We ran r2SCAN with a full core hole on an O atom (neighbours Ga at 1.88 Å (which has 4 O), In at 2.14 Å (5 O), In at 2.19 Å (5 O)) in low-density non-crystalline InGaZnO₄ (mass density 4.75 g/cm³) (undefected host, quenched structure no. 4, broadening width 1 eV, energies corrected to reproduce the experimental peak in ZnO) (remark: not checked against measurements; a learned potential made the glass) and found that its cross section at the 1st of 5 maxima in the O K-edge NEXAFS spectrum is 1.03 Mb, its O K-edge XAS peak cross-section (peak 2 of 5) is 0.85 Mb, its O K-edge absorption cross section at the 3rd of 5 peaks is 0.73 Mb, its O K-edge XAS intensity at the top of peak 4 of 5 (as a cross section) is 0.45 Mb and its O K-edge XAS intensity at the top of peak 5 of 5 (as a cross section) is 0.44 Mb.